When the (010) surface plane of clinopyroxene CaFeGe$_2$O$_6$ (terminated by 2 O over Ca, from the bulk band edges) is calculated with HSE06, the electron affinity (EA) is 3.3 eV.

We ran r2SCAN+rVV10 on the (10$\bar{1}$0) surface plane of ordered Cd$_{0.5}$Zn$_{0.5}$Se (P3m1) (terminated by CdSe over ZnSe, from the bulk band edges) and found that its electron affinity (EA) is 4.5 eV.